Simulation summary

D022 NbPd₃ (I4/mmm, no. 139) (+1.6% biaxial strain in the (100) plane, other dimensions held) was studied in vdW-DF-C09, where its calculated Eg equals 0.00 eV. SnWO₅ (Pm, no. 6) (-0.5% biaxial strain in the (001) plane) was studied in DFT (PBE) (remark: doubtful), where its mh* (harmonic average over directions) equals 2.171 m0. Within rSCAN, tetragonal K2SnCl6 (P4/mnc) (-3% uniaxial strain along [001]) (remark: doubtful) is found to have a mh* (harmonic average over directions) of 1.463 m0. Within r2SCAN+rVV10, GeSb₂Te₄ (R-3m, no. 166) (+2% uniaxial strain along [1-100], other dimensions held) (remark: doubtful) is found to have an average DOS within approximately ±0.2 eV of the Fermi level of 0.320 states/eV per atom. GeSiC2 (P-4m2) was studied in DFT (PBE), where its static dielectric constant ε0 equals 10.8. Cu₄Ag₂GaSn (Amm2, no. 38) was studied in r2SCAN meta-GGA, where its atomic volume equals 14.8 Å3/atom. Ge₂Bi₂Te₅ (R3m, no. 160) was studied in rev-vdW-DF2, where its lattice constant a equals 4.287 Å, its c equals 54.00 Å, its D_calc equals 6.962 g/cm3 and its avg. NN distance rNN equals 2.990 Å. Experimentally, Ge2Bi2Te5 (trigonal, P-3m1) has a density of 7.17 g/cm³ (293 K, calculated from lattice parameters). Mg₂Cd₄Se₃Te₃ (P3m1, no. 156) was studied in MACE-MPA-0+D3(BJ) (machine-learned potential), where its elastic stiffness constant C44 equals 10.52 GPa. ordered SnSi₁.₅Ge₀.₅C₂ (P3m1, no. 156) was studied in rev-vdW-DF2, where its atomic volume equals 14.6 Å3/atom. Within r2SCAN meta-GGA, WMo₂ (P-3m1, no. 164) (+2.4% uniaxial strain along [0001]) is found to have an atomic volume of 15.9 Å3/atom. ordered PtS₀.₂₅Se₀.₂₅Te₁.₅ (Pm, no. 6) was studied in rev-vdW-DF2, where its D_calc equals 9.558 g/cm3, its avg. NN distance rNN equals 2.606 Å, its lattice constant a equals 5.733 Å, its lattice parameter b equals 3.933 Å, its c equals 12.77 Å and its interaxial angle β in the conventional cell equals 90.77 degrees. 2H-WS2 (P63/mmc) was studied in DFT-LDA, where its lowest optical-branch frequency at the BZ center (negative for an imaginary mode) equals 31.71 1/cm.